DFT results

compound  symmetry  system  method  absolute Seebeck coefficient S(T = 600 K) at doping level N = 1e+18 cm⁻³ [μV/K]  absolute Seebeck coefficient S(T = 600 K) at doping level N = 1e+19 cm⁻³ [μV/K]  absolute Seebeck coefficient S(T = 600 K) at doping level N = 1e+20 cm⁻³ [μV/K]  absolute Seebeck coefficient S(T = 600 K) at doping level N = 1e+21 cm⁻³ [μV/K]
ThTa2O7  C2/m  electrons  HSE06 + spin-orbit coupling  -627  -429  -232  -56